Computed values

[HSE06 on r2SCAN geometries] Ga-Zn-O in the amorphous phase (Ga:Zn at. ratio 5:1), O atom (neighbours Ga at 1.83 Å (which has 3 O), Zn at 1.93 Å (4 O), Ga at 1.95 Å (6 O); 2.91 Å from the defect) at an O vacancy holding one H (charge 0; as H on metal; the missing O was bonded to 3 Ga; nearest metals Ga at 1.9 Å, Ga at 1.9 Å, Ga at 2.0 Å, Ga at 3.6 Å and Zn at 3.7 Å) (remark: a learned potential made the glass; this form is never the stable one in HSE06): net s spin on the atom (in its PAW sphere) = 0.013 electrons, net p spin on the atom (in its PAW sphere) = 0.124 electrons
[HSE06 on r2SCAN geometries] a-InGaZnO (In:Ga:Zn = 2:3:1), Ga atom (neighbours O at 1.83, 1.84 and 1.87 Å; nearest metal In at 2.95 Å; 1.89 Å from the defect) with the most spin in its sphere at an O vacancy holding one H (charge 0; as H on metal; the missing O was bonded to 1 In and 2 Ga; nearest metals Ga at 1.9 Å, In at 1.9 Å, Ga at 2.1 Å, Ga at 3.1 Å and Ga at 3.6 Å) (remark: a learned potential made the glass; this form is never the stable one in HSE06): net s spin on the atom (in its PAW sphere) = 0.091 electrons, net p spin on the atom (in its PAW sphere) = 0.095 electrons, net d spin on the atom (in its PAW sphere) = 0.009 electrons
[LAK on r2SCAN geometries] In-Zn-O in the amorphous phase (In:Zn at. ratio 1:2), H atom (neighbours Zn at 1.69 Å (which has 4 O), Zn at 1.80 Å (4 O); nearest O at 2.32 and 2.52 Å) at interstitial H (charge 0; as H on metal; nearest metals Zn at 1.7 Å, Zn at 1.8 Å, Zn at 2.9 Å, In at 3.1 Å and Zn at 3.2 Å) (remark: a learned potential made the glass; this form is never the stable one in HSE06): net s spin on the atom (in its PAW sphere) = 0.128 electrons
[HSE06 on r2SCAN geometries] amorphous Ga2O3, H atom (neighbours Ga at 1.56 Å (which has 2 O); nearest O at 2.41 and 2.59 Å) at an O vacancy holding one H (charge 0; as H on metal; the missing O was bonded to 3 Ga; nearest metals Ga at 1.1 Å, Ga at 1.8 Å, Ga at 3.0 Å, Ga at 3.5 Å and Ga at 3.7 Å) (remark: a learned potential made the glass; this form is never the stable one in HSE06): net s spin on the atom (in its PAW sphere) = 0.077 electrons
[LAK on r2SCAN geometries] a-InGaZnO (In:Ga:Zn = 1:2:1), O atom (neighbours Ga at 1.85 Å (which has 4 O), Ga at 1.86 Å (3 O), Zn at 2.02 Å (4 O); 3.07 Å from the defect) at an O vacancy (charge +1; the missing O was bonded to 3 Ga; nearest metals Ga at 1.7 Å, Ga at 2.7 Å, Ga at 3.2 Å, Zn at 3.3 Å and Zn at 3.4 Å) (remark: a learned potential made the glass; this form is never the stable one in HSE06): net s spin on the atom (in its PAW sphere) = 0.007 electrons, net p spin on the atom (in its PAW sphere) = 0.069 electrons
[HSE06 on r2SCAN geometries] amorphous In-Ga-Zn oxide (In:Ga:Zn = 1:1:4), O atom (neighbours Ga at 1.82 Å (which has 3 O), Ga at 1.89 Å (4 O), Zn at 2.03 Å (5 O); 2.74 Å from the defect) at an O vacancy (charge +1; the missing O was bonded to 1 In, 1 Ga and 1 Zn; nearest metals Ga at 1.7 Å, In at 2.1 Å, Zn at 2.4 Å, In at 3.5 Å and In at 3.5 Å) (remark: a learned potential made the glass; it may ionize in a larger cell; this form is never the stable one in HSE06): net s spin on the atom (in its PAW sphere) = 0.011 electrons, net p spin on the atom (in its PAW sphere) = 0.051 electrons
[HSE06 on r2SCAN geometries] a-InGaZnO (In:Ga:Zn = 4:1:1), Zn atom (neighbours O at 1.90, 1.96, 2.03 and 2.16 Å; nearest metal Zn at 3.04 Å; 4.82 Å from the defect) at an O vacancy (charge +1; the missing O was bonded to 2 In and 1 Ga; nearest metals In at 1.5 Å, Ga at 2.6 Å, In at 2.7 Å, Zn at 3.2 Å and In at 4.7 Å) (remark: a learned potential made the glass; this form is never the stable one in HSE06): net s spin on the atom (in its PAW sphere) = 0.003 electrons, net p spin on the atom (in its PAW sphere) = 0.002 electrons, net d spin on the atom (in its PAW sphere) = 0.000 electrons
[r²SCAN] InGaZnO₄ with an amorphous structure, In atom (neighbours O at 2.05, 2.07, 2.16 and 2.18 Å; nearest metal Ga at 3.03 Å; 2.17 Å from the defect) at an O vacancy (charge +1; the missing O was bonded to 1 In, 1 Ga and 1 Zn; nearest metals Ga at 1.7 Å, Zn at 2.1 Å, In at 2.2 Å, Zn at 2.8 Å and Zn at 3.0 Å) (remark: a learned potential made the glass; this form is never the stable one in HSE06): net s spin on the atom (in its PAW sphere) = 0.011 electrons, net p spin on the atom (in its PAW sphere) = 0.014 electrons, net d spin on the atom (in its PAW sphere) = 0.008 electrons
[HSE06 on r2SCAN geometries] a-InGaZnO (In:Ga:Zn = 3:1:1), In atom (neighbours O at 2.12, 2.12, 2.13, 2.19 and 2.27 Å; nearest metal In at 3.10 Å; 4.94 Å from the defect) at an O vacancy (charge +1; the missing O was bonded to 2 In, 1 Ga and 1 Zn; nearest metals Ga at 1.9 Å, In at 2.4 Å, In at 2.5 Å, Zn at 2.5 Å and In at 3.6 Å) (remark: a learned potential made the glass; it may ionize in a larger cell; this form is never the stable one in HSE06): net s spin on the atom (in its PAW sphere) = 0.009 electrons, net p spin on the atom (in its PAW sphere) = 0.002 electrons, net d spin on the atom (in its PAW sphere) = 0.000 electrons
[HSE06 on r2SCAN geometries] Ga-Zn-O in the amorphous phase (Ga:Zn at. ratio 1:2), Zn atom (neighbours O at 1.90, 1.95, 2.11 and 2.36 Å; H at 1.62 Å; nearest metal Zn at 2.83 Å; 1.62 Å from the defect) at interstitial H (charge 0; as H on metal; nearest metals Zn at 1.6 Å, Zn at 1.7 Å, Ga at 2.6 Å, Zn at 2.7 Å and Zn at 2.9 Å) (remark: a learned potential made the glass; the structure isn't a minimum in HSE06; this form is never the stable one in HSE06): net s spin on the atom (in its PAW sphere) = 0.009 electrons, net p spin on the atom (in its PAW sphere) = 0.017 electrons, net d spin on the atom (in its PAW sphere) = 0.045 electrons
[r²SCAN] Ga-Zn-O in the amorphous phase (Ga:Zn at. ratio 1:1), Ga atom (neighbours O at 1.83, 1.86 and 1.97 Å; nearest metal Zn at 2.68 Å; 1.58 Å from the defect) with the most spin in its sphere at an O vacancy (charge +1; the missing O was bonded to 1 Ga and 2 Zn; nearest metals Ga at 1.6 Å, Zn at 1.8 Å, Zn at 2.3 Å, Ga at 3.1 Å and Ga at 3.5 Å) (remark: a learned potential made the glass; this form is never the stable one in HSE06): net s spin on the atom (in its PAW sphere) = 0.105 electrons, net p spin on the atom (in its PAW sphere) = 0.117 electrons, net d spin on the atom (in its PAW sphere) = 0.006 electrons
[LAK on r2SCAN geometries] In-Zn-O in the amorphous phase (In:Zn at. ratio 5:1), In atom (neighbours O at 2.10, 2.12, 2.19, 2.19 and 2.29 Å; nearest metal Zn at 3.01 Å; 3.67 Å from the defect) at an O vacancy (charge +1; the missing O was bonded to 4 In; nearest metals In at 1.9 Å, In at 2.1 Å, In at 2.4 Å, In at 2.9 Å and In at 3.7 Å) (remark: a learned potential made the glass; it may ionize in a larger cell; this form is never the stable one in HSE06): net s spin on the atom (in its PAW sphere) = 0.002 electrons, net p spin on the atom (in its PAW sphere) = -0.001 electrons, net d spin on the atom (in its PAW sphere) = 0.000 electrons
[LAK on r2SCAN geometries] a-InGaZnO (In:Ga:Zn = 2:1:2), In atom (neighbours O at 2.09, 2.10, 2.12, 2.16 and 2.20 Å; nearest metal Zn at 3.01 Å; 4.8 Å from the defect) at an O vacancy (charge +1; the missing O was bonded to 2 Ga and 1 Zn; nearest metals Ga at 1.6 Å, Ga at 1.9 Å, Zn at 2.1 Å, Zn at 3.0 Å and In at 3.2 Å) (remark: a learned potential made the glass; this form is never the stable one in HSE06): net s spin on the atom (in its PAW sphere) = 0.002 electrons, net p spin on the atom (in its PAW sphere) = 0.002 electrons, net d spin on the atom (in its PAW sphere) = 0.001 electrons
[HSE06 on r2SCAN geometries] a-InGaZnO (In:Ga:Zn = 1:3:6), Ga atom (neighbours O at 1.84, 1.85 and 1.86 Å; nearest metal Zn at 2.62 Å; 3.08 Å from the defect) with the most spin in its sphere at an O vacancy holding one H (charge 0; as H on metal; the missing O was bonded to 2 Ga and 2 Zn; nearest metals Zn at 1.8 Å, Zn at 2.2 Å, Ga at 2.7 Å, Ga at 3.1 Å and Ga at 3.4 Å) (remark: a learned potential made the glass; this form is never the stable one in HSE06): net s spin on the atom (in its PAW sphere) = 0.119 electrons, net p spin on the atom (in its PAW sphere) = 0.107 electrons, net d spin on the atom (in its PAW sphere) = 0.012 electrons
[r²SCAN] amorphous In-Ga-Zn oxide (In:Ga:Zn = 5:1:6), Zn atom (neighbours O at 1.97, 2.02, 2.02 and 2.05 Å; H at 1.78 Å; nearest metal Zn at 2.76 Å; 1.78 Å from the defect) at interstitial H (charge 0; as H on metal; nearest metals Zn at 1.8 Å, Zn at 1.9 Å, In at 2.1 Å, Zn at 2.1 Å and In at 3.2 Å) (remark: a learned potential made the glass; the structure isn't a minimum in HSE06; this form is never the stable one in HSE06): net s spin on the atom (in its PAW sphere) = -0.006 electrons, net p spin on the atom (in its PAW sphere) = -0.003 electrons, net d spin on the atom (in its PAW sphere) = 0.056 electrons
[HSE06 on r2SCAN geometries] In-Zn-O in the amorphous phase (In:Zn at. ratio 1:1), In atom (neighbours O at 2.11, 2.16, 2.19, 2.20, 2.26 and 2.37 Å; nearest metal Zn at 2.92 Å; 5.16 Å from the defect) at an O vacancy (charge +1; the missing O was bonded to 2 In and 2 Zn; nearest metals Zn at 1.9 Å, In at 2.0 Å, In at 2.1 Å, Zn at 2.3 Å and Zn at 3.1 Å) (remark: a learned potential made the glass; it may ionize in a larger cell; this form is never the stable one in HSE06): net s spin on the atom (in its PAW sphere) = 0.003 electrons, net p spin on the atom (in its PAW sphere) = 0.001 electrons, net d spin on the atom (in its PAW sphere) = 0.000 electrons
[HSE06 on r2SCAN geometries] amorphous In-Ga-Zn oxide (In:Ga:Zn = 3:2:1), In atom (neighbours O at 2.11, 2.13, 2.15, 2.21, 2.22 and 2.37 Å; nearest metal Ga at 3.05 Å; 4.21 Å from the defect) at interstitial H (charge 0; as H on metal; nearest metals Zn at 1.7 Å, Ga at 2.5 Å, In at 2.8 Å, Ga at 2.9 Å and In at 2.9 Å) (remark: a learned potential made the glass; this form is never the stable one in HSE06): net s spin on the atom (in its PAW sphere) = -0.002 electrons, net p spin on the atom (in its PAW sphere) = -0.001 electrons, net d spin on the atom (in its PAW sphere) = 0.001 electrons
[LAK on r2SCAN geometries] In-Zn-O in the amorphous phase (In:Zn at. ratio 1:3), In atom (neighbours O at 2.04, 2.04, 2.11 and 2.22 Å; nearest metal Zn at 2.96 Å; 2.32 Å from the defect) at an O vacancy (charge +1; the missing O was bonded to 2 In and 1 Zn; nearest metals Zn at 1.8 Å, In at 2.2 Å, In at 2.3 Å, Zn at 3.2 Å and Zn at 3.3 Å) (remark: a learned potential made the glass; it may ionize in a larger cell; this form is never the stable one in HSE06): net s spin on the atom (in its PAW sphere) = 0.003 electrons, net p spin on the atom (in its PAW sphere) = 0.005 electrons, net d spin on the atom (in its PAW sphere) = 0.004 electrons
[HSE06 on r2SCAN geometries] a-InGaZnO (In:Ga:Zn = 1:4:1), H atom (neighbours Zn at 1.67 Å (which has 3 O), Zn at 2.05 Å (4 O), In at 2.15 Å (5 O); nearest O at 2.60 and 2.61 Å) at an O vacancy holding one H (charge 0; as H on metal; the missing O was bonded to 1 In, 1 Ga and 2 Zn; nearest metals Zn at 1.7 Å, Zn at 1.9 Å, Ga at 2.2 Å, In at 2.4 Å and Ga at 3.5 Å) (remark: a learned potential made the glass; this form is never the stable one in HSE06): net s spin on the atom (in its PAW sphere) = 0.001 electrons
[r²SCAN] a-InGaZnO (In:Ga:Zn = 5:1:3), In atom (neighbours O at 2.07, 2.07, 2.09 and 2.17 Å; nearest metal Zn at 3.00 Å; 1.93 Å from the defect) at an O vacancy (charge +1; the missing O was bonded to 4 In; nearest metals In at 1.9 Å, In at 2.1 Å, In at 2.1 Å, In at 2.5 Å and Zn at 3.2 Å) (remark: a learned potential made the glass; the structure isn't a minimum in HSE06; it may ionize in a larger cell; this form is never the stable one in HSE06): net s spin on the atom (in its PAW sphere) = 0.026 electrons, net p spin on the atom (in its PAW sphere) = 0.023 electrons, net d spin on the atom (in its PAW sphere) = 0.008 electrons
[HSE06 on r2SCAN geometries] amorphous In-Zn oxide (In:Zn = 1:5), Zn atom (neighbours O at 1.91, 1.96, 2.01 and 2.02 Å; nearest metal In at 2.86 Å; 4.79 Å from the defect) at an O vacancy (charge +1; the missing O was bonded to 4 Zn; nearest metals Zn at 1.8 Å, Zn at 2.1 Å, Zn at 2.3 Å, Zn at 2.6 Å and Zn at 3.6 Å) (remark: a learned potential made the glass; it may ionize in a larger cell; this form is never the stable one in HSE06): net s spin on the atom (in its PAW sphere) = 0.004 electrons, net p spin on the atom (in its PAW sphere) = 0.003 electrons, net d spin on the atom (in its PAW sphere) = 0.001 electrons
[HSE06 on r2SCAN geometries] In-Ga-O in the amorphous phase (In:Ga at. ratio 2:1), In atom (neighbours O at 2.10, 2.15, 2.19, 2.23, 2.25 and 2.27 Å; nearest metal Ga at 2.99 Å; 4.2 Å from the defect) at an O vacancy (charge +1; the missing O was bonded to 4 In; nearest metals In at 2.1 Å, In at 2.1 Å, In at 2.4 Å, In at 2.4 Å and Ga at 3.8 Å) (remark: a learned potential made the glass; it may ionize in a larger cell): net s spin on the atom (in its PAW sphere) = 0.003 electrons, net p spin on the atom (in its PAW sphere) = 0.002 electrons, net d spin on the atom (in its PAW sphere) = 0.001 electrons
[LAK on r2SCAN geometries] Ga-Zn-O in the amorphous phase (Ga:Zn at. ratio 1:5), O atom (neighbours Ga at 1.83 Å (which has 3 O), Ga at 1.91 Å (4 O), Zn at 2.09 Å (5 O); 2.64 Å from the defect) at an O vacancy (charge +1; the missing O was bonded to 1 Ga and 2 Zn; nearest metals Ga at 1.8 Å, Zn at 1.8 Å, Zn at 1.8 Å, Zn at 3.1 Å and Zn at 3.4 Å) (remark: a learned potential made the glass; this form is never the stable one in HSE06): net s spin on the atom (in its PAW sphere) = 0.007 electrons, net p spin on the atom (in its PAW sphere) = 0.066 electrons
[HSE06 on r2SCAN geometries] amorphous In-Ga-Zn oxide (In:Ga:Zn = 2:1:1), H atom (neighbours Zn at 1.68 Å (which has 3 O), Ga at 1.70 Å (4 O); nearest O at 2.44 and 2.52 Å; H at 1.94 Å) at an O vacancy holding two H (charge +1; as two H on metals; the missing O was bonded to 1 In, 1 Ga and 1 Zn; nearest metals Zn at 1.7 Å, Ga at 2.0 Å, In at 2.3 Å, Ga at 2.8 Å and Zn at 3.6 Å) (remark: a learned potential made the glass; the structure isn't a minimum in HSE06; this form is never the stable one in HSE06): net s spin on the atom (in its PAW sphere) = 0.104 electrons
[HSE06 on r2SCAN geometries] In-Ga-O in the amorphous phase (In:Ga at. ratio 1:5), Ga atom (neighbours O at 1.83, 1.86, 2.02 and 2.10 Å; nearest metal Ga at 2.97 Å; 3.67 Å from the defect) at an O vacancy (charge +1; the missing O was bonded to 3 Ga; nearest metals Ga at 1.8 Å, Ga at 1.8 Å, Ga at 2.0 Å, Ga at 3.3 Å and Ga at 3.5 Å) (remark: a learned potential made the glass; this form is never the stable one in HSE06): net s spin on the atom (in its PAW sphere) = 0.009 electrons, net p spin on the atom (in its PAW sphere) = 0.007 electrons, net d spin on the atom (in its PAW sphere) = 0.001 electrons
[r²SCAN] amorphous In-Ga oxide (In:Ga = 1:1), Ga atom (neighbours O at 1.78, 1.79 and 1.90 Å; nearest metal In at 2.93 Å; 1.79 Å from the defect) at an O vacancy (charge +1; the missing O was bonded to 1 In and 2 Ga; nearest metals In at 1.5 Å, Ga at 1.8 Å, Ga at 3.5 Å, Ga at 3.5 Å and In at 3.5 Å) (remark: a learned potential made the glass; this form is never the stable one in HSE06): net s spin on the atom (in its PAW sphere) = 0.028 electrons, net p spin on the atom (in its PAW sphere) = 0.061 electrons, net d spin on the atom (in its PAW sphere) = 0.016 electrons
[HSE06 on r2SCAN geometries] a-InGaZnO (In:Ga:Zn = 1:3:2), Zn atom (neighbours O at 1.95, 1.97, 1.99 and 2.10 Å; nearest metal Zn at 3.11 Å; 4.13 Å from the defect) at interstitial H (charge 0; as H on metal; nearest metals Zn at 1.8 Å, Ga at 2.4 Å, Ga at 2.6 Å, Ga at 3.1 Å and Ga at 3.3 Å) (remark: a learned potential made the glass; this form is never the stable one in HSE06): net s spin on the atom (in its PAW sphere) = 0.000 electrons, net p spin on the atom (in its PAW sphere) = 0.001 electrons, net d spin on the atom (in its PAW sphere) = 0.003 electrons